Calculated properties

CuAl3 [P2/c]
functional: HSE
remark: doubtful: it includes the strain energy of another functional's geometry
E_f: -0.03 eV/atom

Li2GaAlSe2S2 [C2]
functional: GGA-PBEsol
E_f: -1.05 eV/atom

ordered Ca0.25Sr0.75S [Cmmm]
functional: GGA-PBEsol
E_f: -2.20 eV/atom

Sr2SeH2 [I4/mmm]
functional: PET-MAD-S 1.6+D3(BJ) (machine-learned potential)
E_f: -1.35 eV/atom

Sr4OSe3 [Pmmm]
functional: MACE-MPA-0 (machine-learned potential)
E_f: -2.13 eV/atom

SrVAsO6 [P312]
functional: r²SCAN
E_f: -2.32 eV/atom

LiYPdPb [F-43m]
functional: r²SCAN
E_f: -0.74 eV/atom

Sr2YAlAg2Se6 [Cm]
functional: r²SCAN-L
remark: doubtful: it includes the strain energy of another functional's geometry
E_f: -1.34 eV/atom

Sn2Cd2Se3Te [Pm]
functional: GGA-PBEsol
E_f: -0.33 eV/atom

Tl2PtBr5Cl [I4mm]
functional: SevenNet-0 (machine-learned potential)
E_f: -0.74 eV/atom

Hf2ZrPt [P4/mmm]
functional: rSCAN
E_f: -0.59 eV/atom

CaP4 [P2_1/c]
functional: r²SCAN
E_f: -0.60 eV/atom

La3PdAl3Si2 [P-62m]
functional: HSE
E_f: -0.80 eV/atom

Sr3InPO3 [P6_3/mmc]
functional: SevenNet-0 (machine-learned potential)
E_f: -1.68 eV/atom

Na2LiIrBr6 [P-3m1]
functional: PET-OMat-S (machine-learned potential)
E_f: -1.11 eV/atom

Hg4SnS4Te [R3m]
functional: HSE
E_f: -0.08 eV/atom

WNb3Se4Te4 [P3m1]
functional: r²SCAN
remark: doubtful: it includes the strain energy of another functional's geometry
E_f: -0.59 eV/atom

InBPSb [R3m]
functional: r²SCAN
E_f: 0.03 eV/atom

Hf4Mo [I4/m]
functional: LDA
remark: doubtful: it includes the strain energy of another functional's geometry
E_f: -0.03 eV/atom

Ti6InSn [P-6m2]
functional: LDA
E_f: -0.28 eV/atom

Ag2In4Ni2BiSb3 [C2]
functional: r²SCAN
E_f: 0.10 eV/atom

CsRbK2OI2 [I4mm]
functional: r²SCAN
E_f: -1.59 eV/atom

tetragonal potassium azide [I4/mcm]
functional: PET-MAD-S 1.6 (machine-learned potential)
E_f: -0.25 eV/atom
lab value: formation enthalpy = -0.33 kcal/mol

Ir2NiGa [P4/mmm]
functional: GGA-PBEsol
E_f: -0.18 eV/atom

Cu2ScAlS4 [I-42m]
functional: r²SCAN
E_f: -1.18 eV/atom

BaTiN2 [I-42d]
functional: SOGGA
E_f: -1.33 eV/atom

HfZrPtS6 [P3m1]
functional: HSE06+D3(BJ)
E_f: -1.42 eV/atom

VWCN [Amm2]
functional: HSE
E_f: -0.64 eV/atom

GaAl3PSb3 [R3m]
functional: GGA-PBEsol
E_f: -0.14 eV/atom

Ti3ZnAl3Si2 [P-62m]
functional: LDA
E_f: -0.47 eV/atom

Co2IrSi3 [P4/mmm]
functional: LDA
E_f: -0.49 eV/atom

SnSi4GeC4 [Cm]
functional: optB88-vdW
remark: doubtful: it includes the strain energy of another functional's geometry
E_f: 0.22 eV/atom